Q: What does transition-state theory on r2SCAN+rVV10 (no better than guessing on published processes) give for the initial uptake of HfCl4 after the inhibitor acetylacetone (enol) (100 Pa; a full layer wherever it stays) on clean TiN(100) versus amorphous SiO$_2$ with a surface OH density of 4.1 per nm² (P$_{prec}$ = 10 Pa) (remark: this method missed its lab check on sticking probabilities; first steps on ideal surfaces, not a film's selectivity; one patch of a glass that a learned potential made; the limits are for a further step that takes 1 s or no time; the slab has a lower form; this approach missed its lab check on selectivity; uptake on TiN(100) is rough)?
A: The lower limit of log10(uptake rate on TiN(100) / uptake rate on SiO$_2$) at 150 °C is -17.8, the lower limit of log10(uptake rate on TiN(100) / uptake rate on SiO$_2$) at 250 °C is -17.7, the lower limit of log10(uptake rate on TiN(100) / uptake rate on SiO$_2$) at 350 °C is -17.5, the upper estimate of the log10 relative uptake rate, TiN (100) versus SiO$_2$, at 150 °C is -8.7, the upper estimate of the log10 relative uptake rate, TiN (100) versus SiO$_2$, at 250 °C is -8.0 and the upper estimate of the log10 relative uptake rate, TiN (100) versus SiO$_2$, at 350 °C is -7.5.